Simulation summary

| Crystal | Case | Method | Remark | (+2/+1) charge transition level above the VBM of 4H-SiC [eV] | (+1/0) charge transition level above the VBM of 4H-SiC [eV] |
|---|---|---|---|---|---|
| C interstitial near the interface of SiO₂ on the (0001) and (000-1) faces of 4H-SiC, model 3 | 0.6 Å into the amorphous SiO2 from interface 2, the C face, (000-1), of 4H-SiC against SiO2, bonded to 1 C + 1 O at charge +2, bonded to 1 C + 1 H + 2 Si at charge -2 | HISS | one site in one model; includes a wider rearrangement of the stack; the defect moves or rebonds away from this site; not converged with the cell's size; the same calculation in HSE06 missed its lab check | 0.24 | 1.22 |